Calculated properties

Crystal, Space group, Case, Method, Remark, E_surf [J/m^2], experimental value
hexagonal AlCo (112̄0) surface, P6̄m2, 4.1 Å film, DFT-PBEsol, -, 2.32, -
trigonal ordered MgS₀.₅Se₀.₅ (112̄0) surface, P3m1, 10.4 Å film, PET-OMat-S (machine-learned potential), -, 0.45, -
bcc Fe, Im-3m, "(111) surface, 4.8 Å film", PET-OMat-S (machine-learned potential), -, 2.76, Fe (Im-3m): mean surface energy 2 J/m²
tetragonal barium dioxide (001) surface, I4/mmm, 13.7 Å film, DFT (LDA), doubtful: it includes the strain energy of another functional's geometry, 0.43, -
monoclinic cobalt monogermanide (100) surface, -, 17.1 Å film, MS2, doubtful: it includes the strain energy of another functional's geometry, 2.12, -
rhombohedral Li₂NbBiO₆ (112̄0) surface, R3̄, 10.5 Å film, MACE-MPA-0 (machine-learned potential), -, 0.67, -
In3P2As, P3m1, "(11-20) surface, 6.4 Å film", r2SCAN+D3(BJ), doubtful: it includes the strain energy of another functional's geometry, 0.83, -
cubic indium mononitride (110) surface, F4̄3m, 10.6 Å film, r2SCAN+D3(BJ), doubtful: it includes the strain energy of another functional's geometry, 1.72, -
orthorhombic WVO₄ (100) surface, Cmmm, 13.2 Å film, DFT-r2SCAN, not the ground state; doubtful: it includes the strain energy of another functional's geometry, 1.12, -
arsenopyrite iron arsenide sulfide (010) surface, -, 8.4 Å film, DFT-PBEsol, doubtful, 1.48, -
hexagonal ScIn₃C₃ (112̄0) surface, P6̄m2, 3.8 Å film, PET-OMat-S (machine-learned potential), -, 0.37, -
MoSi2-type Ti₂Pd (110) surface, I4/mmm, 8.8 Å film, DFT-PBE, -, 1.92, -
orthorhombic IrPtSi₂ (100) surface, Pmn2₁, 3.5 Å film, DFT (LDA), doubtful: it includes the strain energy of another functional's geometry, 1.79, -
fcc palladium (311) surface, -, 10.5 Å film, optB88-vdW, doubtful: it includes the strain energy of another functional's geometry, 1.80, "Pd (fcc, Fm-3m): mean surface energy 2.1 J/m²"
N-phase sodium metaniobate (112̄0) surface, -, 11.0 Å film, BLYP, doubtful: it includes the strain energy of another functional's geometry, 0.71, -
chalcopyrite magnesium silicon nitride (110) surface, -, 9.8 Å film, PET-MAD-S 1.6 (machine-learned potential), -, 2.20, -
sinoite (disilicon dinitride oxide), -, "(010) face, 5.5 Å film", DFT-PBE, doubtful: it includes the strain energy of another functional's geometry, 2.03, -
rutile TiO2, P42/mnm, "(001) surface, 4.4 Å film", PET-MAD-S 1.6 (machine-learned potential), -, 2.26, "TiO2 (rutile, P42/mnm): mean surface energy 2.2 J/m² (surface enthalpy)"
trigonal ordered In₀.₅Ga₀.₅Sb (112̄0) surface, P3m1, 8.9 Å film, SevenNet-l3i5 (machine-learned potential), -, 0.30, -
FeCu, P4/mmm, "(110) surface, 5.2 Å film", DFT-PBE, -, 2.14, -
hexagonal MnVC₂ (112̄0) surface, P6̄m2, 8.0 Å film, PET-OMat-S (machine-learned potential), -, 3.06, -
fcc platinum (110) surface, -, 4.2 Å film, EAM (force field), -, 1.71, Pt (Fm-3m): mean surface energy 2.28 J/m² (polycrystal)
FeB-type titanium monosilicide (010) surface, -, 10.9 Å film, DFT-PBE, doubtful: it includes the strain energy of another functional's geometry, 1.93, -
orthorhombic MnP, Pnma, "(001) surface, 11.7 Å film", DFT (LDA), doubtful: it includes the strain energy of another functional's geometry, 2.50, -